## Cu₂NiAl₃ (P4/mmm)
DFT (PBEsol) results
electron-phonon resistivity at 300 K: 8.0 uOhm cm